DFT results

rhombohedral InCrF6 (No. 148) by DFT-HSE06 -> theoretical smallest direct gap 4.96 eV, theoretical Eg (with SOC) 4.96 eV, crystal density 4.12 g cm⁻³, formation energy ΔEcp relative to the most competing phases -1 meV atom⁻¹
BaCo2(AsO4)2 (R-3) by r2SCAN+U -> enthalpy of formation -1.9 eV atom⁻¹